{"compound": "OH-terminated α-cristobalite SiO2(101), 4.9 single SiOH/nm²", "system": "reaction Si-O-H* + HfCl4 → Si-O-HfCl3* + HCl (next cycle's ligand exchange; following O-H* + SiCl4 → O-SiCl3* + HCl and then O-SiCl3* + H2O → O-SiCl2(OH)* + HCl and then O-SiCl2(OH)* + H2O → O-SiCl(OH)2* + HCl and then O-SiCl(OH)2* + H2O → O-Si(OH)3* + HCl; the grafted Si is bonded to one O of the surface), 1.63 nm² surface cell", "method": "RPBE//r2SCAN+rVV10", "remark": "r2SCAN+rVV10 missed its lab check on barriers", "surface reaction barrier from the adsorbed reactant, E_act [eV]": 0.55, "transition-state energy relative to the separated reactants [eV]": 0.54, "reverse activation energy from the adsorbed products [eV]": 0.25, "maximum uphill energy along the full pathway through desorption, from any state to any later one [eV]": 0.55}
{"compound": "otherwise chlorine-terminated Si(001)-2×1 surface", "system": "reaction SbH3(g) → SbH2* + H* (dissociative adsorption) at the two atoms of one dimer (bare Si and bare Si), 2.36 nm² supercell", "method": "HSE06-D3(BJ)//r2SCAN+rVV10 with a ωB97M-V cluster correction", "remark": "r2SCAN+rVV10 missed its lab check on barriers", "E(TS) − E(adsorbed reactants) [eV]": 0.72, "transition-state energy relative to the separated reactants [eV]": -0.53, "activation barrier for the reverse reaction [eV]": 2.40}